Calculated properties

Task: estimate the r²SCAN on r²SCAN+rVV10 geometries result for a surface Si atom (bonded to 4 O, and to O of the adsorbate; 1.5 Å below the adsorbate-free surface's top heavy atom) beside intact adsorbed butanal on dried amorphous SiO2, with strained, exposed Si and 1.4 free OH per nm² (coverage 0.69 per nm²) (remark: one small patch, and a learned potential made the glass; the surface is metastable, as it has a lower form; at best metastable, as a reacted form is lower).
Answer: net Bader charge of the silicon atom in the ground state 3.23 e and Si Bader charge (core-hole state, incl. hole charge) 3.35 e

Q: What does r²SCAN on r²SCAN+rVV10 geometries give for a surface Si atom (bonded to H and 2 Si, and to S of the adsorbate; 1.4 Å below the adsorbate-free surface's top heavy atom) beside adsorbed atomic S on OH/H-terminated Si(100)-(2×1) (one of each per dimer, all OH on the same side of the dimer row) (adsorption density 0.85 nm⁻²) (remark: a bond of the surface opens)?
A: The net Bader charge of the silicon atom in the ground state is 1.28 e and the Si Bader charge (core-hole state, incl. hole charge) is -0.06 e.